Calculated properties

Q: What does r2SCAN+rVV10 with HSE06 band edges give for the CaGa2As2(11-20)/InP(110) heterointerface?
A: The valence offset (film less substrate) is 1.53 eV and the conduction offset (film less substrate) is 0.546 eV.

Q: What does r2SCAN+rVV10 with HSE06 band edges give for the AlN(10-10)/NaBr(100) heterointerface?
A: The valence offset (film less substrate) is 1.17 eV and the conduction offset (film less substrate) is 1.48 eV.

Task: estimate the r2SCAN+rVV10 with HSE06 band edges result for the SrCu2O2(100)/LiCoO2(0001) heterointerface.
Answer: valence offset (film less substrate) 1.10 eV and conduction offset (film less substrate) -0.0625 eV

Q: What does r2SCAN+rVV10 with HSE06 band edges give for the La2O2Se(01-11)/orthorhombic perovskite BaTiO3(100) heterointerface?
A: The valence offset (film less substrate) is 1.57 eV and the conduction offset (film less substrate) is 1.31 eV.

Task: estimate the r2SCAN+rVV10 with HSE06 band edges result for P42/m PdS(100) on I-42d AgInSe2(101).
Answer: valence offset (film less substrate) -0.295 eV and conduction offset (film less substrate) -0.297 eV

Task: estimate the r2SCAN+rVV10 with HSE06 band edges result for the cubic C(110)/Cu2HgSiTe4(110) heterointerface.
Answer: valence offset (film less substrate) -1.13 eV and conduction offset (film less substrate) 3.48 eV

Q: What does r2SCAN+rVV10 with HSE06 band edges give for the Xe(100)/CaMg2N2(0001) heterointerface?
A: The valence offset (film less substrate) is -4.64 eV and the conduction offset (film less substrate) is -0.978 eV.

Task: estimate the r2SCAN+rVV10 with HSE06 band edges result for the Zn2SnO4(100) [spinel (110)]/K3AuO(110) heterointerface.
Answer: valence offset (film less substrate) -1.98 eV and conduction offset (film less substrate) -0.573 eV

Q: What does r2SCAN+rVV10 with HSE06 band edges give for the Sr2Ta2O7(010)/tetragonal BaTiO3(110) heterointerface?
A: The valence offset (film less substrate) is -0.968 eV and the conduction offset (film less substrate) is 0.105 eV.

Q: What does r2SCAN+rVV10 with HSE06 band edges give for I4/mcm TlInTe2(110) on P-6m2 InSe(0001)?
A: The valence offset (film less substrate) is 1.12 eV and the conduction offset (film less substrate) is 0.930 eV.

Task: estimate the r2SCAN+rVV10 with HSE06 band edges result for the ZrGeTe4(010)/Si(110) heterointerface, lattice match 4.
Answer: valence offset (film less substrate) 0.439 eV and conduction offset (film less substrate) -0.0384 eV

Q: What does r2SCAN+rVV10 with HSE06 band edges give for I4/mmm CsAuCl3(112) on Ia-3 Gd2O3(110) (remark: 4f levels left out)?
A: The valence offset (film less substrate) is 0.200 eV and the conduction offset (film less substrate) is -4.35 eV.

Q: What does r2SCAN+rVV10 with HSE06 band edges give for the SrTiO3(110)/AlF3(10-14) heterointerface?
A: The valence offset (film less substrate) is 3.36 eV and the conduction offset (film less substrate) is -4.05 eV.

Q: What does r2SCAN+rVV10 with HSE06 band edges give for the Sb2S3(100)/CoF2(100) heterointerface?
A: The valence offset (film less substrate) is 0.995 eV and the conduction offset (film less substrate) is -2.19 eV.

Q: What does r2SCAN+rVV10 with HSE06 band edges give for R-3m RbTbS2(10-11) on P63/mmc MoTe2(0001), fit 2 (remark: 4f levels left out)?
A: The valence offset (film less substrate) is -0.560 eV and the conduction offset (film less substrate) is 1.36 eV.

Task: estimate the r2SCAN+rVV10 with HSE06 band edges result for the PbSb2O6(10-12)/NaAlF4(010) heterointerface.
Answer: valence offset (film less substrate) 3.53 eV and conduction offset (film less substrate) -2.55 eV